First-principles data

| formula | symmetry | case | theory | remark | result | experiment |
|---|---|---|---|---|---|---|
| permingeatite (Cu3SbSe4) | - | (102) surface | RPBE | - | RPBE-calculated adsorption energy E_ads for OH 0.69 eV; RPBE-calculated adsorption energy E_ads for OOH 4.13 eV; ΔE_OH* − ΔE_OOH* calculated with RPBE -3.441 eV | - |
| GeAsTe3 | P2_1/m | - | HSE06+D3 | - | density ρ 6.65 g/cm³; formation energy with respect to competing phases 53 meV/atom | - |
| LaAg2Ga3 | P6/mmm | - | r²SCAN | - | heat of formation -0.38 eV/atom | - |
| CuAu | Imma | - | r²SCAN | - | heat of formation -0.05 eV/atom | CuAu (CuAu I, P4/mmm): formation enthalpy = -17.9 kJ/mol, or -0.0929 eV/atom (298 K) |
| Co3Pt4 | I4/mmm | - | r²SCAN | - | heat of formation -0.11 eV/atom | - |
| Ti3PdZn2 | P4/mmm | - | r2SCAN+rVV10 | - | density ρ 6.91 g/cm³; formation energy with respect to competing phases 34 meV/atom; crystal binding energy relative to isolated atoms 4.10 eV/atom; density of states at the Fermi level 0.69 per eV per atom | - |
| CsCuO | Cmcm | - | HSE | - | calculated direct band gap 2.22 eV; calculated band gap with SOC 2.20 eV | - |
| Nd4AlSe3 | I4/mmm | - | r2SCAN+rVV10 | - | cell volume per atom 27.2 Å³/atom | - |
| chalcopyrite CdGeP2 (110) surface | I-42d | - | r2SCAN+rVV10 | - | CBM depth below vacuum (semi-local functional) 4.20 eV; ionization potential (semilocal DFT) 5.36 eV | CdGeP2 (chalcopyrite, I-42d): electron affinity = 3.98 eV |
| Pd2InAl | Fm-3m | - | r²SCAN | - | density ρ 9.27 g/cm³; formation energy with respect to competing phases 82 meV/atom; crystal binding energy relative to isolated atoms 4.22 eV/atom; density of states at the Fermi level 0.30 per eV per atom | - |
| CdSiAsP | I2_12_12_1 | - | HSE | - | calculated direct band gap 1.83 eV; calculated band gap with SOC 1.80 eV | - |
| LaScGe | I4/mmm | - | r²SCAN | - | ΔE for the lowest-energy site swap of two unlike atoms 1.65 eV | - |
| CaTi2SnO6 (100) surface | Amm2 | - | GGA-PBEsol | - | E_surf 0.90 J m⁻² | - |
| Fe2Co5Ni5 | P4/mmm | - | r²SCAN | - | density ρ 8.95 g/cm³; formation energy with respect to competing phases 25 meV/atom; crystal binding energy relative to isolated atoms 4.75 eV/atom; density of states at the Fermi level 0.64 per eV per atom | - |
| IrSi64 | R-3m | interstitial S | r²SCAN | - | relaxation volume of one S interstitial 19.3 Å^3; difference in total cell magnetic moment (with minus without one interstitial S atom) 0.00 Bohr magnetons | - |
| YSb3Te6 | P2_1/m | neutral v_Te center | r2SCAN+rVV10 | - | total magnetic moment difference (cell with one vacancy minus perfect cell) 0.00 Bohr magnetons | - |
| Cu3VSe2S2 | Cmm2 | Ni_Cu center | r2SCAN, against HSE06's band edges | - | donor energy level below the bottom of the conduction band 1.53 eV; depth of the deepest CTL from the closest band edge 0.75 eV; acceptor energy level E_A measured from the top of the valence band 1.05 eV; classical capture barrier 4.76 eV; acceptor-related emission peak energy 0.99 eV | - |
| YAg16Ga7B8S32 | I-4 | (101) surface | r²SCAN | - | E_surf 0.33 J m⁻² | - |
| Rb2SiAs2 | Ibam | - | HSE | - | calculated direct band gap 2.02 eV; calculated band gap with SOC 1.70 eV; density ρ 3.54 g/cm³; formation energy with respect to competing phases -104 meV/atom | - |
| Cs2Au3Sn (101) surface | Pmma | - | RPBE | relaxed again to an a axis 6% longer than its try's | RPBE adsorption energy of H -0.29 eV | - |
| Tl3HgBr5 | I4/mcm | - | r2SCAN with spin-orbit coupling | - | electronic band gap E_g at the r²SCAN+SOC level 2.07 eV | - |
| Nb5Si2As | I4/mcm | - | r²SCAN | - | magnetization M 0.00 μB/atom | - |
| Bi4O7 | P-1 | - | r2SCAN+rVV10 | - | heat of formation -1.26 eV/atom | - |
| Li3Ni4CoO8 | C2/m | - | r²SCAN | - | density ρ 5.44 g/cm³; formation energy with respect to competing phases 9 meV/atom; crystal binding energy relative to isolated atoms 4.68 eV/atom; density of states at the Fermi level 0.11 per eV per atom | - |